(2×1)-reconstructed Si(100) surface with each dimer atom capped by a single F, etch step (*Si)2(*SiF)SiF + F2(g) → (*Si)(*SiF)SiF2 + *SiF (F2 breaking the Si-Si back bond; biaxially strained by +2%), lateral cell size: 1.23 nm² | RPBE//r2SCAN+rVV10 (remark: not checked against measurements) | reaction energy from separated reactants to product -6.25 eV
the gas-phase oxidative addition IrCl(CO)2 + SiH4 → IrH(SiH3)Cl(CO)2 | PBE0-D3(BJ)//ωB97X-D3(BJ) (remark: the same calculation in ωB97M-V missed its lab check on transition metals' reaction enthalpies) | ΔH_rxn at 298 K -110.7 kJ/mol